Computed values

| compound | case | functional | remark | result |
|---|---|---|---|---|
| wurtzite AlN with Mg on 12.5% of the cation sites and Mo on 4.17% of the cation sites | stress-free, one quasi-random Al40Mg6Mo2N48 cell | HSE06 | this method missed its lab check | theoretical band gap (counting any defect levels) 2.1 eV |
| monoclinic (P21/c) HfO2 with Ba on 3.12% of the cation sites and compensating vacancies on 1.56% of the O sites | clamped to the polar phase's (001) plane at -1% biaxial strain, in its own lowest orientation, one quasi-random Hf31BaO63 cell | PBEsol | not checked against measurements | theoretical band gap (counting any defect levels) 4.0 eV |
| brookite TiO₂ with 2 substitutional Nd_Ti and 1 V_O in 16 formula units | lowest arrangement found, stress-free, space group P1 | HSE06 on r2SCAN+rVV10 geometries | not checked against measurements; the brookite cell is partly reconstructed; the brookite cell's phonons weren't tested; 4f levels left out | theoretical band gap 4.2 eV |
| perovskite SrTiO₃/CaHfO₃ (111) superlattice | 3 and 1 cation planes in turn, stress-free, space group R3 | HSE06 on r2SCAN+rVV10 geometries | not checked against measurements | theoretical band gap 4.1 eV |